Computed values

Formula, Symmetry, Case, observed, Functional, Result
Co₃PdNi₂, #187, "neutral cobalt antisite on the palladium site, 54-atom host supercell", -, r2SCAN+rVV10, DOS near EF (about ±0.4 eV) 0.945 states/eV per atom; spin polarization near the Fermi level -70.43 %; net magnetic moment of the simulation cell (spin only) 70.51 μB; maximum local spin moment 2.100 μB
(111)-oriented cubic CeO₂ surface, -, t_film = 12.5 Å, "CeO2 (Fm-3m): mean surface energy = 0.86 J/m² (surface enthalpy, hydrated surface, averaged over facets, calorimetry on nanoparticles)", HSE06 hybrid DFT, E_surf 0.8 J/m^2